## AgBiSn2Se4 (space group Cm)
HSEsol results
ΔH_f: -0.35 eV/atom

## TiMnGa (space group Imma)
r2SCAN results
net magnetic moment μ: 0.55 Bohr magnetons per atom

## MgBe4B3 (space group P4/mmm)
r2SCAN results
K_0: 139 GPa

## NdMnCoSiC (space group C2/m)
r2SCAN results
remark: 4f moments left out
net magnetic moment μ: 0.00 Bohr magnetons per atom

## NiFeBO4 (space group Pnma)
r2SCAN results
D_calc: 5.03 g/cc
energy above the convex hull of competing phases: -13 meV per atom
cohesive energy of the solid: 5.73 eV/atom

## Cs2KRhF6 (space group Fm-3m)
PBEsol, fully quasi-harmonic results
mean linear thermal expansion coefficient at room temperature (full QHA, PBEsol): 38.7 10⁻⁶/K

## Mn4CuZnAl2 (space group P4/mmm)
r2SCAN results
ΔH_f: -0.15 eV/atom

## spinel tricobalt tetraselenide (space group Fd-3m), double counting: fixed, kelvin: 600
PBEsol+DMFT at 600 K with a fixed double counting results
magnetic-ion PDOS normalized to the total DOS at the poorer DMFT gap edge (0 when the gap is absent or determined by a wide band): 0.0 %

## Re6Al3As (space group P4/nmm)
r2SCAN results
net magnetic moment μ: 0.00 Bohr magnetons per atom

## NH4Se2Cl3 (space group P-1)
r2SCAN+D4 results
ΔH_f: -0.51 eV/atom

## MgAl3GeS5 (space group P-3m1)
r2SCAN results
ΔH_f: -1.16 eV/atom

## Hg3BeTe2Cl4 (space group P63mc)
r2SCAN+rVV10 results
D_calc: 5.56 g/cc
energy above the convex hull of competing phases: 19 meV per atom
cohesive energy of the solid: 2.51 eV/atom

## TlCrCl3 (space group C2/c)
r2SCAN+U+rVV10 results
site magnetic moment (max.): 3.46 Bohr magnetons
magnetization: 0.38 T
magnetic energy difference ΔE = E_other − E_FM (lowest-energy other order): 6 meV per magnetic atom

## ZnNi6O8 (space group Cmmm)
r2SCAN+U results
net magnetic moment μ: 0.00 Bohr magnetons per atom

## ScBC5 (space group Pmc21)
PBE results
D_calc: 3.02 g/cc
energy above the convex hull of competing phases: 69 meV per atom
cohesive energy of the solid: 7.29 eV/atom
density of states at the Fermi level: 0.14 per eV per atom

## BeGaAsTe (space group P3m1)
HSE06 results
theoretical electronic band gap: 1.54 eV